First-principles data

r2SCAN meta-GGA gives the Zr-Zr pair (Zr_Si–Zr_Si) in α-quartz SiO2 (lowest-energy structure taken separately for each charge) (remark: the pair may not be bound; depends on the cell's size; not checked against measurements) a pressure dependence of the (+1/0) level above EV, d(ET − EV)/dP of 129 meV/GPa and a pressure coefficient of the (+1/0) transition level relative to the conduction band, as depth below the CBM of -36 meV/GPa.

DD-r2SCAN predicts that Ca on the La site (Ca_La) in rhombohedral LaAlO3 (lowest-energy structure taken separately for each charge) (remark: rough, as the host's stress is far from linear; not checked against measurements) has a pressure dependence of the (0/-1) level above EV, d(ET − EV)/dP of -2 meV/GPa and a pressure coefficient of the (0/-1) transition level relative to the conduction band, as depth below the CBM of -6 meV/GPa.